Calculated properties

Calculations on tetragonal TiNiSi [P4/nmm] with SCAN yield a D(E) averaged from about 0.2 eV below to about 0.2 eV above E_F of 0.516 states/eV per atom.